Calculated properties

the oxidation of the Ge–Si bond in GeH₂(OH)-SiH₃ (a cluster model of SiGe) by aqueous H₂O₂ in the presence of F⁻ (+3 explicit H2O, [preassociated etchant] = 1 M, stepwise oxidation) was studied in LC-ωPBE-D3(BJ)/SMD//B3LYP-D4 (remark: this method missed its lab check; ωB97M-V's barriers for Ge and SiGe are far above those from measured etch rates), where its ΔG‡(25 °C, largest rise from reactants or any earlier minimum) equals 104.3 kJ/mol and its base-10 logarithm of the per-bond Eyring rate in s⁻¹ at 25 °C and a pre-associated etchant concentration of 1 mol L⁻¹ equals -5.5.
Within LC-ωPBE-D3(BJ)/SMD//B3LYP-D4, the breaking of the Mo-O bond in a cluster model of MoO₃, MoO₂(OH)-OMoO₂OH, on reaction with OH⁻ in the aqueous phase (microsolvated by 4 additional H2O, c(etchant) = 1 mol/L, bond hydrolysis) (remark: this method missed its lab check; the metal has fewer neighbors than in many solids, so may react far more easily than its film; the metal may hold too few waters; ωB97M-V's barriers on metals are below measured ones; forms with a further bridge, which can be much lower, were left out) is found to have a ΔG‡(25 °C, largest rise from reactants or any earlier minimum) of 43.0 kJ/mol and a common logarithm of the transition-state theory (TST) rate per bond per second in 1 molar etchant at 25 °C of 5.3.
the aqueous oxidation of the Ge-Si bond of GeH2(SiH3)-SiH3 (a cluster model of SiGe) by H2O2 (2 further explicit waters, etchant at 1 mol/L, an alternative to the lowest path found, one-step oxidation) was studied in ωB97M-V/SMD//B3LYP-D4 (remark: this method missed its lab check; ωB97M-V's barriers for Ge and SiGe are far above those from measured etch rates), where its ΔG‡(25 °C, largest rise from reactants or any earlier minimum) equals 145.7 kJ/mol.
Within ωB97M-V/SMD//B3LYP-D4, the oxidation of the Si-Si bond of Si(OH)-Si by H₂O₂ with HF in water, at a corner of a ten-atom silicon cage capped with H as on a (111) face (cluster model) (explicit solvation +3 H2O, 1 M etchant, components pre-bound, alternative to the lowest path located, stepwise oxidation) (remark: this method missed its lab check) is found to have a ΔG‡(25 °C, largest rise from reactants or any earlier minimum) of 109.4 kJ/mol.
the aqueous cleavage of the Si-O bond of Si(OH)3-OPO(OH)2 (a cluster model of phosphosilicate glass) by OH⁻ with N(CH3)4⁺ (1 M pre-complexed etchant, +3 explicit H2O, associative route) was studied in ωB97M-V/C-PCM//B3LYP-D4 (remark: this method missed its lab check), where its ΔG‡(25 °C, largest rise from reactants or any earlier minimum) equals 55.5 kJ/mol and its base-10 logarithm of the per-bond Eyring rate in s⁻¹ at 25 °C and a pre-associated etchant concentration of 1 mol L⁻¹ equals 3.1.
the SiF₃-CF₃ cluster (modelling a low-k film, as deposited or after a plasma) undergoing Si-C bond cleavage by HF₂⁻ in water (with 3 extra explicit water molecules and 1 M etchant, via an associative route other than the lowest route identified) was studied in r²SCAN-D4/SMD//B3LYP-D4 (remark: this method missed its lab check; rough, as a constrained structure stands in for a saddle), where its ΔG‡(25 °C, largest rise from reactants or any earlier minimum) equals 119.4 kJ/mol.
Within ωB97M-V/SMD//B3LYP-D4, the aqueous oxidation of the Ge-Si bond of Ge(OH)-Si at a corner of a ten-atom cage cut from silicon and capped with H, as on a (111) face, with Si elsewhere (a cluster model of SiGe) by peracetic acid (3 further explicit waters, etchant at 1 mol/L, an alternative to the lowest path found, multistep oxidation) (remark: this method missed its lab check; ωB97M-V's barriers for Ge and SiGe are far above those from measured etch rates) is found to have a ΔG‡(25 °C, largest rise from reactants or any earlier minimum) of 78.9 kJ/mol.
H₂O₂/HCl-mediated oxidation of the Si-Si bond of SiH(OSiH₃)₂-SiH₃ (cluster model for native silicon oxide) in water (explicit solvation +3 H2O, 1 M etchant, components pre-bound, alternative to the lowest path located, stepwise oxidation) was studied in ωB97M-V/SMD//B3LYP-D4 (remark: this method missed its lab check), where its ΔG‡(25 °C, largest rise from reactants or any earlier minimum) equals 121.5 kJ/mol.
Within PBE0-D3(BJ)/SMD//B3LYP-D4, aqueous Sc-N scission with H₃PO₄ as the etching species (ScF₂(H₂O)-NHSc(OH)₂(H₂O) cluster for ScN) (3 additional explicit water molecules, 1 M etchant, alternative to the lowest pathway found, incoming group binds to the metal first) (remark: this method missed its lab check; the metal has fewer neighbors than in many solids, so may react far more easily than its film; the metal may hold too few waters; ωB97M-V's barriers on metals are below measured ones; forms with a further bridge, which can be much lower, were left out) is found to have a ΔG‡(25 °C, largest rise from reactants or any earlier minimum) of 56.4 kJ/mol.
acid hydrolysis of the Si–F bond in Si(OH)₃-F by aqueous H₃O⁺ (with 6 extra explicit water molecules and 1 M etchant, via an associative route other than the lowest route identified) was studied in r²SCAN-D4/SMD//B3LYP-D4 (remark: this method missed its lab check; probably too high, as the hydronium must stay beside the bond), where its ΔG‡(25 °C, largest rise from reactants or any earlier minimum) equals 71.5 kJ/mol.
hydrated HF and H₃O⁺ cleaving the Ge-Ge bond of GeH(OH)₂-GeH₃, a cluster model of Ge (1 M pre-complexed etchant, +3 explicit H2O, associative route, alternative to the lowest route found) was studied in LC-ωPBE-D3(BJ)/SMD//B3LYP-D4 (remark: this method missed its lab check; ωB97M-V's barriers for Ge and SiGe are far above those from measured etch rates), where its ΔG‡(25 °C, largest rise from reactants or any earlier minimum) equals 179.7 kJ/mol.
aqueous Zr-O scission with H₃PO₄ as the etching species (Zr(OH)₃-OZr(OH)₃ cluster for ZrO₂) (3 additional explicit water molecules, 1 M etchant, alternative to the lowest pathway found, incoming group binds to the metal first) was studied in ωB97M-V/C-PCM//B3LYP-D4 (remark: this method missed its lab check; the metal has fewer neighbors than in many solids, so may react far more easily than its film; the metal may hold too few waters; ωB97M-V's barriers on metals are below measured ones; forms with a further bridge, which can be much lower, were left out), where its ΔG‡(25 °C, largest rise from reactants or any earlier minimum) equals 74.6 kJ/mol.